{"compound": "lanthanum nickel oxide La12Ni6O25", "space_group": "C222", "method": "r2SCAN meta-GGA", "remark": "with most of the surface rearranged", "elongation of the crystal's equilibrium form": 1.06, "flatness of the Wulff construction": 1.058, "mean specific surface energy of the Wulff polyhedron [J/m^2]": 1.13, "formation energy at a particle size of 5 nm [eV atom⁻¹]": -2.803, "Wulff shape sphericity Ψ": 0.94}
{"compound": "magnesium tantalum nitride MgTa2N3", "space_group": "P6_3/mcm", "method": "r2SCAN meta-GGA", "elongation of the crystal's equilibrium form": 1.18, "flatness of the Wulff construction": 1, "Wulff area fraction of the main facet family [%]": 36, "mean specific surface energy of the Wulff polyhedron [J/m^2]": 2.53, "formation energy at a particle size of 5 nm [eV atom⁻¹]": -1.202, "Wulff shape sphericity Ψ": 0.96}
{"compound": "HfTi5N6", "space_group": "C2/m", "method": "r2SCAN meta-GGA", "elongation of the crystal's equilibrium form": 1, "flatness of the Wulff construction": 1.001, "Wulff area fraction of the main facet family [%]": 67, "mean specific surface energy of the Wulff polyhedron [J/m^2]": 1.50, "formation energy at a particle size of 5 nm [eV atom⁻¹]": -1.779, "Wulff shape sphericity Ψ": 0.81}
{"compound": "WC-type CMo", "method": "r2SCAN meta-GGA", "elongation of the crystal's equilibrium form": 1.15, "flatness of the Wulff construction": 1, "Wulff area fraction of the main facet family [%]": 31, "mean specific surface energy of the Wulff polyhedron [J/m^2]": 3.52, "formation energy at a particle size of 5 nm [eV atom⁻¹]": 0.125, "Wulff shape sphericity Ψ": 0.96}
{"compound": "intermetallic GdPdIn", "space_group": "P-62m", "method": "r2SCAN meta-GGA", "elongation of the crystal's equilibrium form": 1, "flatness of the Wulff construction": 1.06, "mean specific surface energy of the Wulff polyhedron [J/m^2]": 1.15, "formation energy at a particle size of 5 nm [eV atom⁻¹]": -0.660, "Wulff shape sphericity Ψ": 0.96}
{"compound": "FeSbTe", "space_group": "P21/c", "method": "r²SCAN+rVV10", "elongation of the crystal's equilibrium form": 1, "flatness of the Wulff construction": 1.06, "Wulff area fraction of the main facet family [%]": 22, "mean specific surface energy of the Wulff polyhedron [J/m^2]": 1.23, "formation energy at a particle size of 5 nm [eV atom⁻¹]": 0.192, "Wulff shape sphericity Ψ": 0.93}
{"compound": "AgAuC4N4", "space_group": "P2/c", "method": "r2SCAN meta-GGA", "remark": "with most of the surface rearranged", "elongation of the crystal's equilibrium form": 1.153, "flatness of the Wulff construction": 1.3, "Wulff area fraction of the main facet family [%]": 35, "mean specific surface energy of the Wulff polyhedron [J/m^2]": 0.12, "formation energy at a particle size of 5 nm [eV atom⁻¹]": 0.585, "Wulff shape sphericity Ψ": 0.85}
{"compound": "scandium oxide Sc16O15", "space_group": "R-3m", "method": "r2SCAN meta-GGA", "elongation of the crystal's equilibrium form": 1, "flatness of the Wulff construction": 1, "mean specific surface energy of the Wulff polyhedron [J/m^2]": 1.201, "formation energy at a particle size of 5 nm [eV atom⁻¹]": -2.916, "Wulff shape sphericity Ψ": 0.94}